Calculated properties

At the DFT-r2SCAN level, Se substituting for Sb in In4GaP3Sb2 (space group F222) (1 in 6) shows an energy of substitution of -0.43 eV. At the PET-OMat-S (machine-learned potential) level, a neutral Si_C center (site 1 of 2) in rhombohedral C1 Si6 (space group R3m, rhombohedral) (42-atom cell, Si-rich) shows a formation enthalpy of -0.17 eV.